First-principles data

Within G₀W₀@r2SCAN, LiGaO2 (Pna21) is found to have a calculated difference between the direct and fundamental G0W0 band gaps without excitonic effects of 0.00 eV.

Within G₀W₀@r2SCAN, Mg2Ga2O5 (P2_1, #4) is found to have a calculated difference between the direct and fundamental G0W0 band gaps without excitonic effects of 0.13 eV.

Within G₀W₀@r2SCAN, LuAlF6 (R-3, #148) is found to have a calculated difference between the direct and fundamental G0W0 band gaps without excitonic effects of 0.07 eV.

Within G₀W₀@r2SCAN, Rb2WO4 (Fddd) is found to have a calculated difference between the direct and fundamental G0W0 band gaps without excitonic effects of 0.07 eV.

Within G₀W₀@r2SCAN, HgInAlS4 (I-4, #82) is found to have a calculated difference between the direct and fundamental G0W0 band gaps without excitonic effects of 0.00 eV.

Within G₀W₀@r2SCAN, GeH2·NH3·H2O (P2_1, #4) is found to have a calculated difference between the direct and fundamental G0W0 band gaps without excitonic effects of 0.02 eV.

ScOCl (Pmmn, #59) was studied in G₀W₀@r2SCAN, where its calculated difference between the direct and fundamental G0W0 band gaps without excitonic effects equals 0.00 eV.

MoO3 (R3c, #161) was studied in G₀W₀@r2SCAN, where its calculated difference between the direct and fundamental G0W0 band gaps without excitonic effects equals 0.09 eV.

CrO3 (Ama2, #40) was studied in G₀W₀@r2SCAN, where its calculated difference between the direct and fundamental G0W0 band gaps without excitonic effects equals 0.08 eV.

Within G₀W₀@r2SCAN, Na2O2 (P-62m, #189) is found to have a calculated difference between the direct and fundamental G0W0 band gaps without excitonic effects of 0.46 eV.